Computed values

rev-vdW-DF2//r2SCAN+rVV10 run on bare TiN(100), reaction [C5H7O2]* + Ru(cymene)(chd) → [C5H7O2]Ru(cymene)* + chd (Ru(cymene)(chd) = (1,3-cyclohexadiene)(p-cymene)ruthenium) at a full inhibitor layer of acetylacetone (enol) (bound by Hacac → C5H7O2* + ½ H2; 3.4 per nm²), less one molecule per cell,, 1.78 nm² cell (remark: not checked against measurements; a higher saddle may lie on the way; from a constrained structure, not a true saddle; its electronic state is in doubt) finished: surface reaction barrier starting from the adsorbed state = 2.98 eV
transition-state theory on rev-vdW-DF2//r2SCAN+rVV10 run on aminated monoclinic HfO2(001), with 3.8 bridging NH2 and 3.8 bridging OH per nm², reaction O-H* + HfCl4 → O-HfCl3* + HCl, 1.06 nm² cell, gas at 10 Pa (remark: this method missed its lab check on sticking probabilities; the slab has a lower form) finished: Arrhenius E_a of the reaction from the adsorbed state at 250 °C = 0.99 eV, log10 of the forward rate constant from the adsorbed state (s⁻¹) at 250 °C = 3.1, base-10 logarithm of the reverse rate coefficient in s⁻¹ at 250 °C = 2.6, base-10 logarithm of the reactive sticking coefficient, 250 °C = 0.0
rev-vdW-DF2//r2SCAN+rVV10 run on bare W(110), HfCl4 adsorbed on a full inhibitor layer of pinacolborane (bound by HBpin → BC6H12O2* + ½ H2; 2.7 per nm²), less one molecule per cell,, 1.48 nm² cell (remark: not checked against measurements; the inhibitors move aside, over an unknown barrier) finished: molecular E_ads, negative for exothermic adsorption = -2.70 eV
transition-state theory on optB88-vdW//r2SCAN+rVV10 run on bare Ru(0001) slab, reaction Ru(tmm)(CO)3 → C7H5O3Ru* + H* (by C-H scission; Ru(tmm)(CO)3 = tricarbonyl(trimethylenemethane)ruthenium) at a full inhibitor layer of benzenethiol (bound by PhSH → C6H5S* + ½ H2; 1.9 per nm²), 10 Pa gas pressure, 1.57 nm² cell (remark: not checked against measurements; assumes that the H is carried off; the inhibitors move aside, over an unknown barrier; the top may be a constrained point on the way into the layer; with estimated vibrations) finished: log10 of the net rate per site in s⁻¹ at 150 °C, for this reaction in the absence of competing ones = -8.0, log10 of the net rate per site in s⁻¹ at 250 °C, for this reaction in the absence of competing ones = -6.7, log10 of the net rate per site in s⁻¹ at 350 °C, for this reaction in the absence of competing ones = -5.8
transition-state theory on optB88-vdW//r2SCAN+rVV10 run on bare Cu(111), (benzene)(1,3-cyclohexadiene)ruthenium adsorbed on a full inhibitor layer of butanethiol (bound by BuSH → C4H9S* + ½ H2; 6.1 per nm²), less one molecule per cell,, 1.48 nm² cell, gas at 10 Pa (remark: not checked against measurements; with estimated vibrations) finished: log10 θ_eq of the intact molecule at 250 °C, neglecting reactions = -7.4
transition-state theory on r2SCAN+rVV10 run on amorphous SiO₂ with 4.1 OH/nm², reaction O-H* + Ru(EtCp)2 → O-Ru(EtCp)* + EtCpH (Ru(EtCp)2 = bis(ethylcyclopentadienyl)ruthenium) at a full inhibitor layer of (3-aminopropyl)triethoxysilane (bound by APTES + H* → SiC7H18NO2* + C2H6O; 1.4 per nm²), less one molecule per cell,, 10 Pa gas pressure, 1.45 nm² cell (remark: not checked against measurements; one patch of a glass that a learned potential made; the slab has a lower form; with estimated vibrations) finished: decadic logarithm of the rate constant for release of the gaseous product from the surface in s⁻¹ at 250 °C = 5.8, base-10 logarithm of the reactive sticking coefficient, 250 °C = -20.0